First-principles data

## non-crystalline In-Zn oxide of metal composition In:Zn = 1:1, Zn atom (bonded to 4 O; 2.41 Å from the defect) at an O vacancy with one H 3.4 Å away (charge -1; as H on metal; the missing O was bonded to 3 In and 1 Zn; the metals nearest to the vacant site are Zn at 1.6 Å, In at 1.9 Å, In at 1.9 Å, In at 2.8 Å and In at 3.4 Å)
HSE06 on r2SCAN geometries results
remark: such values missed their lab check; a learned potential made the glass; it may ionize in a larger cell; metals trap two of the electrons, and in HSE06 such forms are almost never as stable as charge +1
⁶⁷Zn NQCC (C_Q): -19.9 MHz

## 4H-SiC(000-1), otherwise H-terminated, reaction B(CH3)3(g) → B(CH3)2* + CH3* (dissociative adsorption) at two neighbouring top atoms (bare C and bare C), surface supercell of 0.98 nm²
HSE06-D3(BJ)//r2SCAN+rVV10 results
remark: not checked against measurements
E(product) − E(separated reactants): -3.88 eV

## clean AlN(10-10), reaction WF6 → WF5* + F* (dissociative adsorption), surface supercell of 0.93 nm²
rev-vdW-DF2//r2SCAN+rVV10 results
remark: r2SCAN+rVV10 missed its lab check on barriers; a lower path may exist; other bonds change too
Ea,rev: 2.66 eV

## titanium monosilicide (Pnma), Mn diffusing by the vacancy mechanism, substituting for Ti, with an Ti vacancy partner, cell setting b < c < a
r²SCAN results
QTAIM (Bader) net atomic charge of Mn at the saddle point: 0.54 e
transition-state manganese magnetic moment: 3.16 μ_B
relaxation volume at the saddle point: 2.1 Å^3
nearest manganese-silicon distance at the transition state: 2.52 Å
nearest manganese-titanium distance at the transition state: 3.17 Å

## reaction SiH3Cl* → SiH3* + Cl* on Si-terminated NbSi2(10-12) precovered with 7.8 CH3O per nm², A = 1.53 nm²
RPBE//rev-vdW-DF2 results
remark: the saddle has no imaginary mode on a rigid slab; the surface itself rearranges; the layer rearranges into a higher form than its reference, and a lower one may exist; the barrier may be too low, as DFT didn't follow the whole path
energy of the activated complex relative to the reactant in the gas phase: 3.06 eV

## gallium nitride, Be_Ga-Zn_Ga complex, spin-polarized, total moment 1 μB at charge state -1 and 0 μB at charge state -2
HSE06 results
remark: the pair isn't bound at some charges
(-1/-2) defect level above the top of the valence band: 1.05 eV
(-1/-2) defect level below the bottom of the conduction band: 2.16 eV

## gaseous Fe(CO)3(NCMe), name: (acetonitrile)tricarbonyliron
B2GP-PLYP-D3(BJ)//ωB97X-D3(BJ) results
remark: not checked against measurements; the double hybrid and the other functionals disagree; spin-contaminated; this method's vertical and adiabatic electronic energies are in an impossible order, so at least one is poor
vertical detachment energy of the rearranged anion: 0.74 eV

## non-crystalline In-Ga oxide of metal composition In:Ga = 1:1, O atom (bonded to 1 In and 2 Ga; 2.72 Å from the defect) at an O vacancy with one H 2.5 Å away (charge -1; as H on metal; the missing O was bonded to 3 In; the metals nearest to the vacant site are In at 1.6 Å, In at 1.9 Å, In at 2.2 Å, Ga at 3.2 Å and In at 3.5 Å)
r²SCAN results
remark: not checked against measurements; a learned potential made the glass; metals trap two of the electrons, and in HSE06 such forms are almost never as stable as charge +1; without the cell's charged background, about 0.2 eV higher per unit of positive charge; with the core hole its sign may differ
initial-state O 1s core-level shift (CLS) from the mean O binding energy in the defect-free film: 0.48 eV
initial-state oxygen 1s core-electron binding energy minus that of the same atom without the defect: 0.10 eV

## non-crystalline In–Ga–Zn oxide with [In]:[Ga]:[Zn] = 2:3:1, In atom (bonded to 6 O at 2.09 to 2.30 Å), pristine structure from quench run 6
LAK on r2SCAN geometries results
remark: such values missed their lab check, which had only other elements; a learned potential made the glass
¹¹⁵In NMR quadrupolar coupling parameter C_Q: 119 MHz

## tetragonal (P42/nmc) HfO2 with Sr on 3.12% of the cation sites, compensating vacancies on 1.56% of the O sites and uncompensated vacancies on 3.12% of the O sites, stress-free, one quasi-random Hf31SrO61 cell
r²SCAN results
remark: the same calculation in r2SCAN+rVV10 missed its lab check; the tetragonal cell is distorted, and is tetragonal only on average
mean static dielectric constant at fixed strain: 29.9
smallest principal static relative permittivity, strain-clamped: 21.6
middle principal static relative permittivity at fixed strain: 29.6
largest eigenvalue of the static dielectric tensor at fixed strain: 38.5

## cobalt aluminide (Pm-3m), pure shear stress on the (123) plane in the [-1-11] direction
RPBE results
remark: the same calculation in r2SCAN missed its lab check
ideal shear strength (first maximum of the true stress): 11.3 GPa

## non-defective Si-O bond near the interface of a HfO2/SiO2 bilayer on Si(110), 1.0 Å into the amorphous SiO2 from interface 1, the upper (110) face of Si against SiO2, total charge 0, reaction: among the atoms of Si-O + HF, a step that breaks O-H and F-H and forms O-H, Si-F, O-Hf and Si-F
HISS results
remark: one path at one site in one model; a more direct path may be much lower; an end point may not be fully relaxed; not checked against measurements
ΔETS vs. neutral site + HF(g): 0.99 eV